Calculated properties

crystal	system	theory	remark	oxygen-17 quadrupolar coupling C_Q [MHz]	asymmetry parameter η of the electric field gradient tensor
amorphous InGaZnO<sub>4</sub> quenched at 3 K/ps	O atom (bonded to 2 In, 1 Ga and 1 Zn; to 1 In, 1 Ga and 1 Zn without the defect; 2.65 Å from the defect) at an O vacancy holding one H (charge -1; as H on metal; the missing O was bonded to 1 In, 1 Ga and 2 Zn; nearest metals Ga at 1.2 Å, Ga at 1.7 Å, Ga at 2.8 Å, Zn at 3.0 Å and In at 3.3 Å)	r2SCAN meta-GGA	such values missed their lab check; a learned potential made the glass; it may ionize in a larger cell; metals trap two of the electrons, and in HSE06 such forms are almost never as stable as charge +1	-2.89	0.78